Calculated properties

| Formula | Case | Theory | Remark | Result |
|---|---|---|---|---|
| extra Sb atom in OSG (SiCOH) in which one quarter of the bridges are CH2 | charge state +3, EF at midgap, averaged over the lowest-energy site of each cell | r2SCAN meta-GGA | not checked against measurements; the glass is a bond-switching model | incorporation energy with respect to bulk Sb 9.56 eV; solution energy with a gas-phase Sb atom as reference 7.02 eV |
| non-crystalline InGaZnO4 | O atom (bonded to 1 In, 1 Ga and 1 Zn; 3.01 Å from the defect) at an O vacancy (charge 0; the missing O was bonded to 3 In and 1 Ga; nearest metals Ga at 1.4 Å, In at 1.9 Å, In at 2.2 Å, In at 2.6 Å and Ga at 3.4 Å) | r2SCAN meta-GGA | such values missed their lab check; a learned potential made the glass | nuclear quadrupole coupling constant C_Q of ¹⁷O 5.91 MHz; EFG tensor asymmetry 0.23 |
| one extra K atom in amorphous SiC:H containing 42% H | net charge +1, mean of the cells | RPA on r2SCAN's orbitals | not checked against measurements; the glass is a bond-switching model; from 1 of 3 cells | shift relative to r2SCAN in the migration barrier over 10 Å from the lowest site -0.09 eV |
| Si0.5Ge0.5(100)-(2×1), with one H on each dimer atom | etch step (*Ge)2(*SiH)GeH + NF2(g) → (*Ge)2(*SiH)Ge• + NHF2(g) (NF2• taking H), 1.22 nm² cell | rev-vdW-DF2//r2SCAN+rVV10 | r2SCAN+rVV10 missed its lab check on barriers; one random arrangement of the alloy; semilocal DFT tends to lower or remove radicals' barriers | forward barrier from the adsorbed state 0.11 eV; barrier height relative to the separated reactants -0.01 eV; reverse barrier height measured from the adsorbed product state 0.46 eV; overall activation barrier including desorption (largest uphill energy difference from any state to a later one) 0.25 eV |
| zinc blende Ga0.75Sc0.25N with Gd on 16.7% of the cation sites | stress-free, one quasi-random Ga28Sc12Gd8N48 cell | GGA-PBEsol | not checked against measurements | E − Ewz 66.2 meV per formula unit |
| the gas-phase oxidative addition Rh(hfac)(CO) + NH3 → RhH(hfac)(NH2)(CO) | hfac: hexafluoroacetylacetonate | ωB97X-D3(BJ) | - | Hirshfeld partial charge on the Rh atom of the first reactant 0.31 e; separation between the N and H atoms of the second reactant's reacting bond 1.01 Å; Mayer bond order in reactant 2 of the N–H bond involved in the reaction 1.00; Hirshfeld charge on N in the second reactant -0.33 e |
| the reaction cyclo[CH(SiI3)CHCHCHCH]* → (Cp)* + SiI3* on Ni-terminated δ-Ni2Si(100) (axes b < a < c) | - | harmonic transition-state theory on RPBE//rev-vdW-DF2 | - | log10 k_fwd (s⁻¹) at 200 °C 8.2; log10 k_fwd (s⁻¹) at 300 °C 9.2; log10 k_fwd (s⁻¹) at 400 °C 9.9; log10 of the reverse reaction rate per site in s⁻¹ at unit coverages and 300 °C -4.9; log₁₀ of the surface reaction probability per collision from the gas phase at 300 °C -5.5 |
| step in which adsorbed N2H4 and adsorbed I react to give adsorbed NH2NH and adsorbed HI on Mo(111) | - | optB88-vdW//rev-vdW-DF2 | the same calculation in rev-vdW-DF2 missed its lab check | reaction barrier referenced to the separately adsorbed reactants 2.38 eV |